Calculated properties

PtNi2CuTi4 in P4mm (with the lattice vectors of PtNi2CuAl4) was studied in DFT-LDA, where its density of states within about 0.2 eV of the Fermi level equals 1.361 states/eV per atom.
AlRuNi2C in P4/mmm was studied in optB86b-vdW, where its density of states within about 0.2 eV of the Fermi level equals 0.499 states/eV per atom.